Calculated properties

According to rev-vdW-DF2, decomposition of adsorbed RhH(CO)4 to adsorbed RhH(CO)3 and adsorbed CO on Rh(111) with 7.9 preadsorbed O atoms per nm² (1.01 nm² cell) (remark: this method missed its lab check on clean surfaces' barriers; the layer rearranges into a higher form than its reference, and a lower one may exist; the search may have missed a lower arrangement of the layer; no saddle, and the path may rise further) has a peak energy of the proposed reaction pathway with respect to the gaseous reactant of -1.49 eV.